{"formula": "NaMgCl₃", "sg": "R-3", "xc": "r²SCAN", "density [g/cm³]": 2.24, "energy above competing phases [meV/atom]": 5, "cohesive energy [eV/atom]": 3.47}